DFT results

Ta3Mo (space group P4/mmm) was studied in MACE-MPA-0 (machine-learned potential), where its ΔH_mix from the Im-3m end members Mo and Ta equals -68.29 meV/atom.

Ta3Mo5 (space group Im-3m) was studied in r2SCAN+rVV10 (remark: doubtful: it includes the strain energy of another functional's geometry), where its ΔH_mix from the Im-3m end members Mo and Ta equals -168.1 meV/atom.